Simulation summary

ScTiNi2 (P4/mmm), Pt substituting for Ni, 25% Pt; HISS; density of states within about 0.4 eV of the Fermi level 0.478 states/eV per atom
Sr2Cu4GeP3 (P-4m2); HISS; density of states within about 0.4 eV of the Fermi level 0.223 states/eV per atom